DFT results

1. Na2Zn2S3 (P21/c), (010) surface, 10.6 Å film: SCAN electron affinity 2.32 eV
2. SnGeSb4Se8 (C2/m), sheet, 2 layers: DFT (LDA) electron affinity 5.26 eV
3. LuF3 (P-3m1), (11-20) face, film thickness 5.8 Å: DFT-PBE electron affinity 1.69 eV
4. rocksalt AlN, (110) face, film thickness 5.7 Å: HSEsol electron affinity 3.50 eV [experimental value: AlN (wurtzite, P63mc): electron affinity = 1.9 eV (298 K)]
5. ordered Cd0.5Zn0.5S0.5Se0.5 (R3m), (11-20) face, film thickness 4.1 Å: DFT-PBEsol electron affinity 3.67 eV
6. GeTe, (11-20) surface slab, around 13 angstroms thick, outermost germanium swapped out for cadmium: DFT (LDA) electron affinity 4.48 eV
7. rutile TiO2 (P4_2/mnm), (001) face, film thickness 7.4 Å: PBE+U electron affinity 3.47 eV [experimental value: TiO2 (rutile, P42/mnm): electron affinity = 3.9 eV (approximate)]
8. YNbO4 (P2_1), (001) face, film thickness 10.6 Å: DFT-PBE electron affinity 0.89 eV